Task: estimate the r2SCAN meta-GGA result for In1 Ir1 Tb4 in #216.
Answer: abs. cross section per particle volume (small sphere in water, 400–700 nm) 14 μm²/μm³ and abs. cross section per particle volume (small sphere in water, 700–1350 nm) 5.9 μm²/μm³

Task: estimate the r²SCAN+rVV10 result for C₁₆H₁₄N₄ in #2.
Answer: mean Bader basin volume V_Bader of C 10.4 Å³, mean Bader basin volume V_Bader of H 5.9 Å³ and mean Bader basin volume V_Bader of N 14.9 Å³

Q: What does r²SCAN+rVV10 give for Ag1 Au1 Ca2 Sb2 in #6?
A: The number of 4d electrons per silver atom in filled states is 9.9, the occupied Ag 4d band centre relative to EF is -5.83 eV, the number of 5d electrons per gold atom in filled states is 9.8, the occupied Au 5d band centre relative to EF is -5.40 eV, the number of 5s electrons per antimony atom in filled states is 1.8 and the occupied Sb 5s band centre relative to EF is -9.89 eV.

Q: What does r2SCAN meta-GGA give for La3Ir2Pt2Si4 in Immm?
A: The D(EF) is 0.60 per eV per atom.

Task: estimate the r2SCAN meta-GGA result for Ge2 Si2 Sr3 in #12.
Answer: D(EF) 0.27 per eV per atom

Task: estimate the r2SCAN meta-GGA result for erbium pyrogermanate (Er₂Ge₂O₇).
Answer: average Er Bader charge 2.26 e, average Ge Bader charge 2.48 e and average O Bader charge -1.35 e

Task: estimate the r2SCAN meta-GGA result for Ni7Ga2Ge2 in P-6m2.
Answer: Re(ε) at 633 nm -4.9 and imaginary part of the dielectric function at 633 nm 13

Q: What does r2SCAN meta-GGA give for As2 Na1 Pd5 in #71?
A: The size of the As NMR quadrupolar coupling CQ is 86.6 MHz and the highest As NQR frequency is 45.6 MHz.

Task: estimate the r2SCAN meta-GGA result for Ge2 Ru1 in #12.
Answer: plasma frequency ωp 1.18 eV, square root of the mean-square Fermi velocity 2.30 ×10⁵ m/s, figure of merit ρ0λ 90.4 ×10⁻¹⁶ Ω m², ωp,min 0.84 eV, plasma frequency along the direction where it is highest 1.61 eV and figure of merit ρλ along the optimal transport axis 57.4 ×10⁻¹⁶ Ω m²

Q: What does r2SCAN meta-GGA give for Ge2 Ir1 La6 in #189?
A: The imaginary dielectric function ε2 (interband only) at 3 eV is 15 and the imaginary dielectric function ε2 (interband only) at 5 eV is 6.7.

Task: estimate the r2SCAN meta-GGA result for Pt1 Rh1 Zn1 in #6.
Answer: optical reflectivity R at 450 nm 59 %, optical reflectivity R at 550 nm 66 %, optical reflectivity R at 633 nm 70 % and optical reflectivity R at 650 nm 71 %

Task: estimate the r²SCAN+rVV10 result for Ca1 Cd1 Cl5 Rb1 in #15.
Answer: conduction-band density-of-states effective mass 0.54 m_e, Nc at room temperature 9.9e+18 cm^-3, spacing of the two lowest CBs 0.82 eV, hole effective mass 6.8 m_e, density-of-states mass md* for holes 7.4 m_e and hole effective density of states (Nv) at room temperature 5e+20 cm^-3